Computed values

- (100) surface of molybdenum, initially bare, with 5.1 sulfur atoms added per square nanometer, recoil ejection of Mo from the surface, kick along the outward normal to the Mo atom, which has 9 Mo-Mo and 2 Mo-S bonds to the surface and lies 1.06 Å below the highest atom, 0.79 nm² cell at 0 K, one trajectory after a recoil of 7.681 eV: r²SCAN molecular dynamics surface-normal KE of Mo (t = 149.39 fs) 0.74 eV, surface-normal KE of Mo (t = 196.1 fs) 0.45 eV, surface-normal KE of Mo (t = 251.31 fs) 0.36 eV